Ba4Sr2Ca3 in C2/m was studied in DFT-r2SCAN, where its electronic DOS in a window of about ±0.2 eV centered on the Fermi energy equals 1.507 states/eV per atom.
Neutral hydrogen at an interstitial site in Rb2CoNi2S4 in Fmmm, #69 (36-atom cell) was studied in r2SCAN+rVV10, where its calculated largest spacing between adjacent energy levels near the Fermi level equals 0.607 eV and its calculated energy of the lowest unoccupied state relative to the highest occupied state equals 0.607 eV.
In6GaAs2Sb5 in R3m, #160 was studied in PBEsol+SOC (remark: doubtful: it includes the strain energy of another functional's geometry), where its formation energy per atom equals -0.08 eV per atom.
A zinc-on-indium substitution (next to 3 In and 6 La) in La3Co2In4 in P3, #143 (1 in 12) was studied in DFT (LDA) (remark: doubtful: it includes the strain energy of another functional's geometry), where its substitutional energy equals 0.24 eV.
Pd2Au8Ag in C2/m, #12 was studied in DFT-r2SCAN, where its electronic DOS in a window of about ±0.4 eV centered on the Fermi energy equals 0.304 states/eV per atom.
The (110) face of HfAu5Zn4 in P4/mmm, #123 (8.8 Å film) was studied in DFT-r2SCAN, where its average nearest-neighbor distance ⟨d_NN⟩ equals 2.724 Å, its distance between the top and bottom atomic planes of the slab equals 6.743 Å and its minimum interatomic distance equals 2.679 Å.
Within DFT-PBEsol, the (110) surface of Sc4PdIn3 in P4/mmm (4.6 Å film) is found to have an E_vac − E_F of 3.68 eV.
A neutral aluminum-on-indium antisite (site 4 of 4) in In4Al2P5Sb in P1, #1 (48-atom cell, from the pure elements) was studied in DFT-HSE06 (remark: doubtful: it includes the strain energy of another functional's geometry), where its defect formation energy equals -0.65 eV.
The neutral titanium vacancy (site 1 of 2) in TiTaC in R3m, #160 (24-atom cell, from the pure elements) was studied in MACE-MPA-0 (machine-learned potential), where its defect formation energy equals 4.15 eV.
Within WC, AuInSb in F-43m, #216 is found to have an average volume per atom of 25.4 A^3/atom.
HfZr4Co5 in P4/mmm was studied in DFT-PBEsol (remark: doubtful: the average over energy may be far from the value at the Fermi level itself, and can even change the other way), where its spin polarization P close to the Fermi level equals -1.82 %.
Ga2AlP2Sb in Cm, #8 was studied in GW (G0W0 from r2SCAN), where its calculated smallest valence-to-conduction band gap at the same k-point equals 1.489 eV.